At the transition-state theory on r2SCAN+rVV10 level, the reaction O-H* + Ta(NtBu)(NMe2)3 → O-Ta(NtBu)(NMe2)2* + HNMe2 (Ta(NtBu)(NMe2)3 = (tert-butylimido)tris(dimethylamido)tantalum) on model SiOCH: methylated a-SiO2, 2.8 Si-CH3 nm⁻², 1.4 OH nm⁻² (1.45 nm² slab cell, gas phase at 10 Pa) (remark: this method missed its lab check on sticking probabilities; an upper limit; no saddle was found; one patch of a glass that a learned potential made; the slab may have a lower form) shows a log10 of the net turnover frequency in s⁻¹ at 150 °C, neglecting competing reactions of 4.1, a log10 of the net turnover frequency in s⁻¹ at 250 °C, neglecting competing reactions of 4.1, a log10 of the net turnover frequency in s⁻¹ at 350 °C, neglecting competing reactions of 4.0 and a log10 of the net turnover frequency in s⁻¹ at 450 °C, neglecting competing reactions of 4.0.
At the transition-state theory on r2SCAN+rVV10 level, the reaction N-H* + MoO2Cl2 → N-MoO2Cl* + HCl at a full inhibitor layer of acetic acid (bound by AcOH + NH2* → C2H3O2* + NH3; 4.3 per nm²), less one molecule per cell, on NH2/NH-terminated amorphous Si3N4 (4.3 NH2/nm², 4.3 NH/nm²) (1.16 nm² slab cell, gas phase at 10 Pa) (remark: not checked against measurements; its edge-sharing tetrahedra may be unusually reactive; one patch of a glass that a learned potential made; the slab has a lower form; with estimated vibrations) shows a log10 of the net turnover frequency in s⁻¹ at 250 °C, neglecting competing reactions of 1.1, a log10 of the net turnover frequency in s⁻¹ at 400 °C, neglecting competing reactions of 0.8 and a log10 of the net turnover frequency in s⁻¹ at 550 °C, neglecting competing reactions of 0.6.
At the transition-state theory on r2SCAN+rVV10 level, the reaction TaCl5 → TaCl4* + Cl* at a full inhibitor layer of aniline (bound by aniline → C6H6N* + ½ H2; 1.9 per nm²), less one molecule per cell, on clean (0001) surface of ruthenium (1.57 nm² slab cell, gas phase at 10 Pa) (remark: not checked against measurements; the product can fall back, so it assumes a further step that takes 1 s; with estimated vibrations) shows a log10 of the net turnover frequency in s⁻¹ at 250 °C, neglecting competing reactions of 4.1, a log10 of the net turnover frequency in s⁻¹ at 400 °C, neglecting competing reactions of 3.8 and a log10 of the net turnover frequency in s⁻¹ at 550 °C, neglecting competing reactions of 3.4.
According to transition-state theory on rev-vdW-DF2//r2SCAN+rVV10, the reaction Ru(C5H5)* + H2 → RuH(C5H5)* + H* (with that H on an atom that held the fragment) on TiN(111), with a full layer of O in the places of the next N, and H on one O in three, carrying the product of O-H* + RuCp2 → O-Ru(C5H5)* + CpH (0.93 nm² cell, gas at 10 Pa) (remark: not checked against measurements; the product can fall back, so it assumes a further step that takes 1 s) has a log10 of the net turnover frequency in s⁻¹ at 150 °C, neglecting competing reactions of -17.4, a log10 of the net turnover frequency in s⁻¹ at 250 °C, neglecting competing reactions of -16.1, a log10 of the net turnover frequency in s⁻¹ at 350 °C, neglecting competing reactions of -15.3 and a log10 of the net turnover frequency in s⁻¹ at 450 °C, neglecting competing reactions of -14.7.
At the transition-state theory on optB88-vdW//r2SCAN+rVV10 level, the reaction [C6H13S]* + HfCl4 → Cl* + [C6H13S]HfCl3 at a full inhibitor layer of hexanethiol (bound by HexSH + OH* → C6H13S* + H2O; 4.2 per nm²), less one molecule per cell, on OH-terminated amorphous HfO2 (6.7 OH nm⁻²) (1.19 nm² slab cell, gas phase at 10 Pa) (remark: not checked against measurements; a lower path may exist; from a constrained structure, not a true saddle; in the adsorbed product the ligand only bridges to the surface; one patch of a glass that a learned potential made; the products lie above the transition state; the separated products may be too high; the top may be a constrained point on the way into the layer; with estimated vibrations) shows a log10 of the net turnover frequency in s⁻¹ at 150 °C, neglecting competing reactions of -5.5, a log10 of the net turnover frequency in s⁻¹ at 250 °C, neglecting competing reactions of -0.6 and a log10 of the net turnover frequency in s⁻¹ at 350 °C, neglecting competing reactions of 2.6.
According to transition-state theory on rev-vdW-DF2//r2SCAN+rVV10, the reaction OctPO3H2 → C8H18O3P* + H* (by C-H scission; OctPO3H2 = octylphosphonic acid) on clean (110) surface of molybdenum (1.54 nm² slab cell, gas phase at 10 Pa) (remark: this method missed its lab check on sticking probabilities; crowded by its periodic images; with estimated vibrations) has a log10 of the net turnover frequency in s⁻¹ at 150 °C, neglecting competing reactions of 4.3, a log10 of the net turnover frequency in s⁻¹ at 250 °C, neglecting competing reactions of 4.2, a log10 of the net turnover frequency in s⁻¹ at 350 °C, neglecting competing reactions of 4.2 and a log10 of the net turnover frequency in s⁻¹ at 450 °C, neglecting competing reactions of 4.1.
At the transition-state theory on ωB97M-V//r2SCAN+rVV10 level, the reaction C3H9OSi* + H2 → C3H10OSi + H* at a full inhibitor layer of chlorotrimethylsilane (bound by SiMe3Cl + H* → SiC3H9* + HCl; 2.7 per nm²) on OH-terminated amorphous Al2O3 (7.2 OH nm⁻²) (1.11 nm² slab cell, gas phase at 10 Pa) (remark: r2SCAN+rVV10 missed its lab check on layers' densities and losses; one patch of a glass that a learned potential made; other bonds change too; the slab has a lower form) shows a log10 of the net turnover frequency in s⁻¹ at 150 °C, neglecting competing reactions of -20.3, a log10 of the net turnover frequency in s⁻¹ at 250 °C, neglecting competing reactions of -15.1, a log10 of the net turnover frequency in s⁻¹ at 350 °C, neglecting competing reactions of -12.1 and a log10 of the net turnover frequency in s⁻¹ at 450 °C, neglecting competing reactions of -10.1.
At the transition-state theory on rev-vdW-DF2//r2SCAN+rVV10 level, the reaction [C2H3O2]* + AlMe3 → Me* + [C2H3O2]AlMe2* (AlMe3 = trimethylaluminium) at a full inhibitor layer of acetic acid (bound by AcOH → C2H3O2* + ½ H2; 7.4 per nm²), less one molecule per cell, on clean (110) surface of tungsten (1.48 nm² slab cell, gas phase at 10 Pa) (remark: not checked against measurements; from a constrained structure, not a true saddle; the final products' energy is unknown; with estimated vibrations) shows a log10 of the net turnover frequency in s⁻¹ at 150 °C, neglecting competing reactions of -32.0, a log10 of the net turnover frequency in s⁻¹ at 250 °C, neglecting competing reactions of -26.3 and a log10 of the net turnover frequency in s⁻¹ at 350 °C, neglecting competing reactions of -22.3.